* ZnCdMg₂Se₄ (I-42m), (100) surface plane, 5.9 Å thick film: HSE06 average nearest-neighbor distance 2.387 Å, slab thickness between the outermost nuclei 6.968 Å, minimum interatomic distance 2.275 Å